formula  space group  system  method  result
orthorhombic W2IrAg  Pmm2  at 12 gigapascals  GGA-PBE  distance from iridium to the furthest atom in its first coordination sphere 2.819 Å; ΔV/V_0 -4.014 %
monoclinic IrPtSi2  P21/m  (010)-plane biaxial strain: -1%  GGA-PBE  distance from iridium to the furthest atom in its first coordination sphere 3.014 Å; perpendicular strain ε_⊥ along the (010) normal 0.934 %